Computed values

Q: What does r2SCAN give for a Bi dopant on a Te site (BiTe) (site 2 of 3) in HgIn4Te3 [P2/c] (substituted fraction x = 1/12)?
A: The substitution energy is 0.88 eV.

Q: What does HSE06 give for F2HTl [I4/mcm]?
A: The formation energy from the elements is -1.77 eV atom⁻¹.

Q: What does r2SCAN give for a Pb dopant on a Sn site (PbSn) in HfRh6Sn [P4/mmm] (substituted fraction x = 1/4)?
A: The substitution energy is 1.11 eV.

Task: estimate the r2SCAN result for Ba2Cu2Sc2Se3Te3 [Cm].
Answer: reciprocal of the direction-averaged inverse hole effective mass 0.368 m0 and mixing energy relative to BaScCuTe3 and BaScCuSe3 in the Cmcm structure 24.89 meV/atom

Q: What does HISS give for Pt3RhRu4 [P4mm]?
A: The calculated band-gap energy is 0.00 eV.

Q: What does r2SCAN give for a (001) slab of HfMo6Ta5 [Immm] (6.8 Å thick layer)?
A: The specific surface energy is 2.93 J/m2.

Task: estimate the HSE06 result for a Ge dopant on a Ni site (GeNi) in CuAl2-type NiTa2 [I4/mcm] (12.5% Ge-doped).
Answer: mean density of states in a window of roughly ±0.4 eV centred on E_F 0.622 states/eV per atom

Q: What does HISS give for D03 AlCu3?
A: The mean density of states in a window of roughly ±0.4 eV centred on E_F is 0.213 states/eV per atom.

Q: What does HISS give for a (111) slab of ordered Mg2Si0.25Sn0.75 [Pm-3m] (7.7 Å thick layer)?
A: The E_vac − E_CBM is 2.75 eV.

Q: What does HSE12s give for CaMg2ZnN [P4/mmm]?
A: The B_0 is 64 GPa.

Task: estimate the r2SCAN result for Hf3Sc3Rh4In6 [Amm2].
Answer: calculated band-gap energy 0.00 eV

Task: estimate the r2SCAN result for a Pb dopant on a Fe site (PbFe) in Co2FeSi [Fm-3m] (substituted fraction x = 1/8).
Answer: mean density of states in a window of roughly ±0.4 eV centred on E_F 0.314 states/eV per atom, net spin magnetisation per cell 43.99 μB and maximum spin magnetic moment on a single atom 3.104 μB